Simulation summary

Task: estimate the r2SCAN meta-GGA result for a neutral vacant Te site (Va_Te) (site 2 of 7) in monoclinic Cd2Hg3Zn2Te7 (Cm) (42-atom supercell, elemental reference states).
Answer: defect formation energy 1.33 eV

Q: What does r2SCAN meta-GGA give for triclinic Co3NiPt4 (P1)?
A: The calculated band gap is 0.00 eV.

Q: What does r2SCAN+D3(BJ)-ATM give for trigonal Zr8Al4CN3 (P-3m1)?
A: The electronic DOS in a window of about ±0.4 eV centered on the Fermi energy is 0.357 states/eV per atom.

Task: estimate the HSE03 result for Sc5PSe4 (I4/m).
Answer: calculated band gap 0.00 eV

Task: estimate the MACE-MPA-0 (machine-learned potential) result for cubic FeNiRh4S8 (F-43m).
Answer: G_VRH 43.17 GPa, isotropic Young's modulus in the Voigt–Reuss–Hill (VRH) scheme 112.6 GPa, maximum zone-centre phonon frequency ω_max of the modelled cell 329.1 1/cm, formation energy referenced to the Fd-3m phases of FeRh2S4 and NiRh2S4 1.029 meV/atom, Poisson's ratio (Voigt–Reuss–Hill average) 0.304 and longitudinal acoustic velocity (polycrystalline average) 5.196 km/s

Task: estimate the r2SCAN+D3(BJ) result for a Ru-on-Ti substitution (Ru_Ti) in pseudobrookite-type aluminium titanate (sublattice concentration 1/6).
Answer: substitution energy 7.75 eV

Task: estimate the optPBE-vdW result for Cu substituting for Zn in Ca3Ni2Zn2Sb4 (P-3m1) (1 in 6) (remark: doubtful: it includes the strain energy of another functional's geometry).
Answer: substitution energy 0.31 eV

Task: estimate the r2SCAN+D3(BJ)-ATM+SOC result for the (11-20) surface of SrPdSb (P-6m2) (9.1 Å film).
Answer: electronic DOS in a window of about ±0.2 eV centered on the Fermi energy 0.690 states/eV per atom

Q: What does HSE06 hybrid DFT give for tetragonal lithia (Li2O) (P4_2/mnm)?
A: The a-axis lattice constant is 4.271 Å and the unit-cell parameter c is 3.052 Å.

Q: What does r2SCAN meta-GGA give for cubic ScCo (Pm-3m) (remark: doubtful: the moment doesn't fit the electron count, so bands are partly filled on this k-mesh)?
A: The maximum local spin moment is 1.037 μ_B.

Q: What does HSE06 hybrid DFT give for a neutral vacant S site (Va_S) (site 3 of 6) in rhombohedral Cd5Zn2S6Se (R3m) (42-site supercell)?
A: The average outward breathing displacement of the defect's nearest neighbours is -0.382 Å and the largest displacement of a host atom is 0.559 Å.

Q: What does HSE06 hybrid DFT give for tetragonal PdNi4Cu4(001) surface (I4/mmm) (slab thickness = 7.1 Å)?
A: The calculated band gap is 0.00 eV.

Q: What does r2SCAN+SOC give for orthorhombic LaPtGe2(001) surface (Cmcm) (slab thickness = 6.6 Å) (remark: doubtful: it includes the strain energy of another functional's geometry)?
A: The specific surface energy is 1.08 J/m².

Task: estimate the HSEsol result for a substitutional Fe impurity (Fe_Sn) in α-tin (Fd-3m) (with 3.12% iron).
Answer: electronic DOS in a window of about ±0.4 eV centered on the Fermi energy 0.131 states/eV per atom and maximum local spin moment 3.647 μ_B

Task: estimate the HSE06 hybrid DFT result for monoclinic Ag4Hg2SiGeS6Te2 (Pm).
Answer: E_form -0.30 eV atom⁻¹

Task: estimate the r2SCAN meta-GGA result for tetragonal K2SBrCl5 (I4mm).
Answer: hole effective mass mh* harmonically averaged over directions 1.722 m₀ and formation energy referenced to the Fm-3m phases of K2SCl6 and K2SBr6 4.325 meV/atom